{"compound": "bare tetragonal SrTiO3(001), TiO2-ended", "system": "etch step CF4(g) → CF2 (on 1 O) + 2 F (each on 1 Ti) (CF4 breaking its C-F bond), 1.21 nm² cell", "method": "HSE06-D3(BJ)//r2SCAN+rVV10", "remark": "not checked against measurements", "energy barrier from the adsorbed state [eV]": 2.36, "saddle-point energy relative to the separated reactants [eV]": 2.09, "backward reaction barrier [eV]": 4.12, "Ea,overall (largest rise from any state to a later one) [eV]": 2.36}